Compound, Symmetry, Case, Method, Result
NaAgH2F4, C2/m, "(010) surface, 8.8 Å film", SCAN, ionization energy 6.0 eV
B2 NiMn (110), No. 221, t_film = 6.1 Å, DFT (PBEsol), magnetization M 2.1 μB per atom
Co₄HfZrSi₄ (010), No. 12, t_film = 3.7 Å, DFT (PBE), mean NN distance 2.318 Å; z_max − z_min of the slab's atomic positions 2.487 Å; shortest interatomic distance 2.222 Å
VAlSb, No. 151, -, PET-OMat-S (machine-learned potential), bulk modulus B0 127 GPa
AgCuNiSn, -, "(110) film, about 9 Å thick, with Sb for the outermost Sn", DFT (PBE), theoretical band gap 0.0 eV
Bi₅SbTe₉, No. 8, -, HSE06@PBE, theoretical band gap 0.5 eV
HfTiZr₂O₈, No. 21, -, vdW-DF-cx, theoretical band gap 3.0 eV
TaTi, Pm-3m, -, MACE-MPA-0 (machine-learned potential), enthalpy of mixing ΔH_mix with respect to pure Im3̄m tantalum and Im3̄m titanium 63.71 meV per atom